HSE06 hybrid DFT run on cubic Ga₃AlP₄ (space group No. 215), ruthenium incorporated on the gallium sublattice, alloy with an ordered atomic arrangement finished: minimum Ru–P interatomic distance in charge state +1 = 2.27 Å, Ru displacement from the ideal lattice site, charge state +1 = 0.01 Å, minimum Ru–P interatomic distance in charge state 0 = 2.28 Å, Ru displacement from the ideal lattice site, charge state 0 = 0.11 Å, minimum Ru–P interatomic distance in charge state -1 = 2.31 Å, Ru displacement from the ideal lattice site, charge state -1 = 0.01 Å